MgSeO3 [Pnma], (100) surface, 5.9 Å film; hybrid DFT (HSE06); ionization potential (IP): 7.52 eV
(112̄0) trigonal In₄NP₃ surface [P3m1], t_film = 10.0 Å; PBEsol+D3; ionization potential (IP): 5.14 eV
MoSSe, phosphorus replacing sulfur (P_{S}) in a sheet, substituted fraction x = 1/12; HISS (remark: doubtful); ionization potential (IP): 6.58 eV
In2HfSe3 [P21/m], sheet, 1 layer; DFT (LDA); ionization potential (IP): 4.36 eV
(010) orthorhombic TlSbO₄ surface [Cmmm], t_film = 10.8 Å; DFT-PBEsol; ionization potential (IP): 7.33 eV
Pb3SnSSe3 [Cm], (010) surface, 8.5 Å film; HSE12+SOC; ionization potential (IP): 5.04 eV
monoclinic Sn₄TiS₅Se₅ [Cm], 2D sheet, 1L; r2SCAN+D3(BJ) (remark: doubtful); ionization potential (IP): 6.22 eV
PdNiF2 [R-3m], (11-20) surface, 8.6 Å film; hybrid DFT (HSE06); ionization potential (IP): 5.03 eV
(100) orthorhombic CdPb₃S₄ surface [Imm2], t_film = 10.1 Å; r2SCAN+rVV10; ionization potential (IP): 5.14 eV
AsP [C2/m], sheet, 3 layers; DFT-PBEsol; ionization potential (IP): 4.81 eV
SnAt₂, 2D sheet; SOGGA; ionization potential (IP): 5.47 eV
(110) pyrite-type SiN₂ surface, t_film = 9.4 Å; DFT-PBEsol; ionization potential (IP): 5.52 eV